Q: What does r²SCAN+D3(BJ)-ATM give for trigonal Be3CdZn2Te6 (P3m1)?
A: The formation enthalpy is -0.4 eV atom⁻¹.

Q: What does r²SCAN give for monoclinic CdHg3O4 (Pm) (+1% biaxial strain in the (010) plane)?
A: The theoretical bandgap energy is 0.6 eV.

Task: estimate the r²SCAN+D3(BJ)+SOC result for Hg3ZnTe4 (I-42m).
Answer: volume per atom 33 A^3/atom

Q: What does GGA-PBEsol give for monoclinic Pb5HgTe6 (C2/m)?
A: The lowest Γ-point phonon frequency excluding acoustic modes (imaginary reported as negative) is 14.40 cm-1.

Q: What does GGA-PBEsol give for rhombohedral LaPt4Al3 (R-3m)?
A: The bulk modulus B is 143 GPa.

Task: estimate the PET-OMat-S+D3(BJ) (machine-learned potential) result for Na2ThP2 (P-3m1).
Answer: Hill shear modulus 31.97 GPa, Hill Young's modulus EH 80.23 GPa, C11 111.5 GPa, C12 33.31 GPa, C13 35.63 GPa and C33 69.76 GPa

Q: What does AM05 give for tetragonal BaYAu2 (P4/mmm)?
A: The formation enthalpy is -0.7 eV atom⁻¹.

Task: estimate the optB86b-vdW result for monoclinic Ag2Al2Se3Te (C2) (-3% biaxial strain in the (001) plane).
Answer: theoretical bandgap energy 1.2 eV

Task: estimate the WC result for trigonal SrBeSbH (P3m1) (remark: doubtful: it includes the strain energy of another functional's geometry).
Answer: formation enthalpy -0.6 eV atom⁻¹

Task: estimate the HLE16 result for tetragonal In2Se5 (I4/m) (remark: doubtful).
Answer: harmonic average of the effective mass of holes over crystal directions 1.620 mₑ

Task: estimate the mBEEF result for monoclinic Ca3CoC4 (C2/m).
Answer: volume per atom 16 A^3/atom

Q: What does rev-vdW-DF2 give for La2GaSi3 (Pmm2)?
A: The density of electronic states g(E) within roughly 0.2 eV on either side of the Fermi level is 0.601 states/eV per atom.

Q: What does HSE give for rhombohedral Y3ScC2 (R-3m)?
A: The volume per atom is 22 A^3/atom.

Task: estimate the PET-OMat-S (machine-learned potential) result for tetragonal RbNaZn2P2 (P4mm).
Answer: volume per atom 24 A^3/atom

Q: What does SCAN+rVV10 give for Si2GeSn (Cm) (remark: doubtful: it includes the strain energy of another functional's geometry)?
A: The formation enthalpy is 0.2 eV atom⁻¹.

Q: What does GGA-PBEsol give for monoclinic Cd2Sn2NAs3 (C2)?
A: The bulk modulus B is 65 GPa.